First-principles data

Crystal, Space group, Case, Method, Remark, Calculated Eg [eV]
Hf3TaAl2C2, P-3m1, "P-3m1-type order, 17% pairs of dissimilar atoms", LAK, -, 0.00
TaCoNiGa, P-42m, -, HSE12s, -, 0.00
ordered Mo0.25W0.75Te2, Imm2, -, rev-vdW-DF2, -, 0.77
HfZrTi2Se8, -, sheet, r2SCAN meta-GGA, -, 0.26
Ag2SbInTe4, C2, -, r2SCAN0, -, 1.64
C8H18As2O4, C2/m, at a pressure of 2 GPa, DD-RSH-CAM, -, 7.40
Fe2Si (diiron silicide), P-3m1, -, HSE12, -, 0.00
SrO2 (strontium dioxide), Pnma, -1.6% (001) biaxial strain, HSE06 hybrid DFT, -, 4.33
HfMnIrRh, F-43m, -, r2SCAN meta-GGA, -, 0.00
CaPb2Te2Se, Immm, -, HSE06 hybrid DFT, -, 1.59
Cd3Zn2SSe4, R3m, -, HSE06 hybrid DFT, -, 1.66
Ca4HgSe5, R-3m, -, mBJ, -, 2.06
BaPt2P, I4_1/amd, -, DFT (PBEsol), -, 0.00
Hf2Nb2WC5, R3m, "R3m-type order, 20% pairs of dissimilar atoms", DFT (PBEsol), -, 0.00
AlGa2NAs2, Imm2, -, HSE06 hybrid DFT, -, 0.36
CdSc4Sb4Se, R3m, lattice parameters set to CdAl4Sb4Se values, mBEEF, -, 1.21
C4H8N10O8, P-1, -, HSEsol, -, 3.70
WAlCu, I4mm, -, r2SCAN meta-GGA, -, 0.00
Ta2SnO6, C2/m, -2.4% (001) biaxial strain, HSE06 hybrid DFT, -, 3.28
AuGe4GaSb4, P2, at a pressure of 3 GPa, HSE03, -, 0.00
MnReIr8, P4/m, spins parallel, HSE06 hybrid DFT, -, 0.00
KBaHgSb, F-43m, -, HSE06 hybrid DFT, -, 1.26
Cr3Au5, Cmmm, "ε_biax = +3% in the (001) plane, all other strains zero", DFT (PBEsol), not the ground state, 0.00
Rb2LiCrI6, P-3m1, -0.75% (0001) biaxial strain, AM05, -, 0.90